Hf₃InO (Cmcm), (1 3 0) slab by r2SCAN -> electron work function 3.88 eV
Al₈CoMg₂ (P4/mmm), (1 0 1) slab, NM calculation by r2SCAN -> electron work function 4.12 eV